Simulation summary

We ran MACE-MPA-0 (machine-learned potential) on the (0 0 1) monoclinic Cr$_2$Rh$_5$ surface (C2/c) (16.9 Å film) and found that its surface formation energy is 2.48 J m⁻². We ran WC on the (112̄0) facet of rubidium lanthanum sulfide (RbLaS₂) (R3̄m, rhombohedral) (slab thickness = 8.5 Å) and found that its surface formation energy is 0.69 J m⁻². We ran MS0 on the (1 0 0) monoclinic PdAgO$_2$ surface (C2/m) (5.7 Å film) (remark: doubtful: it includes the strain energy of another functional's geometry) and found that its surface formation energy is 1.05 J m⁻². When the (10-10) surface of LaCuIn (P-62m) (19.3 Å film) is calculated with MACE-MPA-0 (machine-learned potential), the surface formation energy is 0.89 J m⁻². We ran GAM on the (110) surface of Sr2GeN2 (Cmce) (9.7 Å film) (remark: doubtful: it includes the strain energy of another functional's geometry) and found that its surface formation energy is 0.62 J m⁻². We ran MS-B86bl on the (1 0 0) orthorhombic Sc$_2$Ru$_3$In surface (Cmmm) (4.4 Å film) (remark: doubtful: it includes the strain energy of another functional's geometry) and found that its surface formation energy is 1.85 J m⁻². We ran BEEF-vdW on the (001) facet of NaScGe₂O₆ (C2/c, monoclinic) (slab thickness = 5.3 Å) (remark: doubtful: it includes the strain energy of another functional's geometry) and found that its surface formation energy is 1.10 J m⁻². We ran r2SCAN meta-GGA on the (0 0 1) monoclinic LiInSi$_2$O$_6$ surface (C2/c) (7.6 Å film) (remark: doubtful: the cell's symmetry or starting geometry may have kept it from a lower structure) and found that its surface formation energy is 1.56 J m⁻².